Simulation summary

* Ru5Ta4Zn (110) (#123), 8.9 Å slab: DFT-r2SCAN mean distance to the nearest neighbour 2.584 Å, distance between the film's outermost nuclei 7.174 Å, shortest distance between two atoms 2.474 Å
* Al4Ta2Zr (101) (#139), 8.4 Å slab: DFT-r2SCAN mean distance to the nearest neighbour 2.678 Å, distance between the film's outermost nuclei 6.654 Å, shortest distance between two atoms 2.628 Å